DFT results

[HSE06] colinowensite (BaCuSi₂O₆): theoretical band gap = 4.25 eV